RPBE on r2SCAN geometries run on orthorhombic Ni₂Si (Pnma), Cd impurity, rich limits set by the pure elements or spontaneous vacancies, ignoring other compounds (remark: the same calculation in r2SCAN missed its lab check) finished: equilibrium E_a for Ni-vacancy-assisted diffusion from the ground-state site, Ni-rich = 4.09 eV, Q (V_Ni mechanism, equilibrium, Si-rich, from the most stable site) = 1.29 eV
PBEsol on r2SCAN geometries run on trigonal Ni₂Al₃ (P3̄m1), Mo impurity, rich limits set by the pure elements or spontaneous vacancies, ignoring other compounds (remark: the same calculation in r2SCAN missed its lab check; this route is in doubt) finished: equilibrium E_a for Ni-vacancy-assisted diffusion from the ground-state site, Ni-rich = 5.50 eV, Q (V_Al mechanism, equilibrium, Ni-rich, from the most stable site) = 2.87 eV, Q (V_Ni mechanism, equilibrium, Al-rich, from the most stable site) = 2.05 eV, equilibrium E_a for Al-vacancy-assisted diffusion from the ground-state site, Al-rich = 4.60 eV
RPBE on r2SCAN geometries run on NiAl (Pm-3m), dissolved K, rich limits set by the pure elements or spontaneous vacancies, ignoring other compounds (remark: the same calculation in r2SCAN missed its lab check; may not be converged with the cell's size; this route is in doubt) finished: equilibrium E_a for Ni-vacancy-assisted diffusion from the ground-state site, Ni-rich = 5.15 eV, Q (V_Ni mechanism, equilibrium, Al-rich, from the most stable site) = 2.20 eV
r2SCAN run on cubic Ni₃Si (Pm3̄m), Ge impurity, rich limits set by the pure elements or spontaneous vacancies, ignoring other compounds (remark: this method missed its lab check; this route is in doubt) finished: equilibrium E_a for Ni-vacancy-assisted diffusion from the ground-state site, Ni-rich = 4.04 eV, Q (V_Ni mechanism, equilibrium, Si-rich, from the most stable site) = 1.80 eV